First-principles data

formula; space group; system; theory; remark; average outward displacement of the defect's nearest neighbors [Å]; largest host-atom relaxation distance [Å]
Au3AgZn4; R-3m; neutral Zn vacancy (14-fold site), 32-atom cell; r²SCAN; -; -0.036; 0.095
Hf3Zr2C3N2; P1; neutral Hf_Zr (site 1 of 2), cell size N_atoms = 30; r²SCAN; -; -0.020; 0.024
Zr7As4; P-1; neutral V_As (site 3 of 4), cell size N_atoms = 44; r²SCAN; -; 0.008; 0.207
MgPb4Se5; C2/m; neutral Mg-on-Pb antisite (site 1 of 2), 30-atom cell; HSE; -; -0.218; 0.223
gillardite (H6Cu3NiO6Cl2); -; neutral V_O, cell size N_atoms = 36; r²SCAN; -; -1.226; 1.310
Cs5Nb2S4Br9; Immm; neutral V_Cs (6-fold site), cell size N_atoms = 40; r²SCAN; -; 0.102; 0.268
ordered PbS0.75Te0.25; Amm2; neutral V_Pb (site 1 of 3), cell size N_atoms = 32; r²SCAN; -; 0.032; 0.159
Pb2CdSnTe4; R3m; neutral Cd_Te (next to 3 Cd and 3 Pb), cell size N_atoms = 32; r²SCAN; -; -0.016; 0.283
VMo2NbO8; Cmmm; neutral Vac_O (next to 1 Mo, 1 Nb and 1 V), cell size N_atoms = 24; r²SCAN; not the ground state; 0.044; 0.140
ScPt2Ga7; I4/mmm; neutral Sc-on-Ga antisite (10-fold site), 30-atom cell; r²SCAN; -; 0.027; 0.045
HfTiP; P31m; neutral V_P (next to 6 Hf and 3 Ti), cell size N_atoms = 27; r²SCAN; -; -0.002; 0.128
NaIrS2; R-3m; neutral Na_Ir, cell size N_atoms = 28; r²SCAN; -; 0.288; 0.288
Ir7Zn; Fm-3m; neutral V_Zn, cell size N_atoms = 32; r²SCAN; -; -0.053; 0.053
AuCu4; Immm; neutral Au_Cu (next to 1 Au and 11 Cu), cell size N_atoms = 35; r²SCAN; -; 0.066; 0.090
NbSiC2; Pmn21; neutral Nb vacancy, 32-atom cell; r²SCAN; -; 0.173; 0.279
SrPdMnGe2; I-4m2; neutral Mn_Pd, cell size N_atoms = 25; r²SCAN; -; -0.003; 0.060
CsK2InCl6; R3; neutral K_Cs, cell size N_atoms = 40; HSE; -; -0.145; 0.201
CaAu6Zn6; P6/mmm; neutral Zn-on-Au antisite (14-fold site), 39-atom cell; r²SCAN; -; -0.014; 0.053
Ba2TlNbO6; R-3; neutral V_Nb, cell size N_atoms = 40; r²SCAN; -; 0.193; 0.273
Zn7S6Te; R3m; neutral Te_Zn (site 7 of 7), cell size N_atoms = 42; r²SCAN; -; 0.248; 0.815
Ba2Pt3PdGe4; P-4m2; neutral Ge vacancy (site 3 of 3), 30-atom cell; r²SCAN; -; 0.361; 0.409
Nb4AlGeC2; P-6m2; neutral Nb_Ge, cell size N_atoms = 32; r²SCAN; -; 0.079; 0.101
In2AsSb; P1; neutral Sb vacancy (site 2 of 2), 32-atom cell; r²SCAN; -; -0.182; 0.721
Sr2Sc2Bi2S; I4/mmm; neutral Sr_Bi, cell size N_atoms = 35; r²SCAN; -; 0.212; 0.472
Ba3ScNb2O9; P-3m1; neutral V_O (next to 1 Nb and 1 Sc), cell size N_atoms = 30; GGA-PBEsol; -; 0.078; 0.091
Cd3Zn4O7; Cm; neutral V_Zn (site 3 of 4), cell size N_atoms = 28; r²SCAN; -; 0.277; 0.364
MoNi8; I4/mmm; neutral Mo_Ni (next to 2 Mo and 10 Ni), cell size N_atoms = 27; r²SCAN; -; 0.021; 0.056
V5Pd7; C2/m; neutral Pd_V (next to 8 Pd and 4 V), cell size N_atoms = 36; GGA-PBEsol; -; 0.033; 0.063
KNa2AcI6; R3; neutral V_Na (site 2 of 2), cell size N_atoms = 30; r²SCAN; -; -0.008; 0.116
Ra2MnF6; P-3m1; neutral V_Ra, cell size N_atoms = 27; r²SCAN; -; 0.173; 0.227
ordered PbSe0.375Te0.625; Pmm2; neutral V_Se (site 3 of 3), cell size N_atoms = 32; r²SCAN; -; -0.022; 0.513
InGa3N2As2; P3m1; neutral V_As (next to 3 Ga and 1 In), cell size N_atoms = 32; r²SCAN; -; -0.411; 1.288